With r2SCAN+rVV10, we obtain for HI₂Tb (No. 160) an in-plane (ab) electron effective mass of 1.2 m_e and an effective electron mass in the c direction of 0.47 m_e.

Calculations on KP₂PuS₇ (No. 14) with r²SCAN yield a m_e* (3° from c*) of 37 m_e.